r²SCAN predicts that cleavage through a sheet of interstitial Fe in the (10-10) plane of aluminum nitride (AlN) in P6<sub>3</sub>mc (B4 structure, planar density of iron atoms 1.62/nm², equivalent to 1 in 4 primitive cells of the plane, zero net cell charge, atomic layers 1.79 Å apart at the cleavage plane, each half ending in Al and N) has a rigid separation energy in the large-separation limit of 5.132 J/m^2.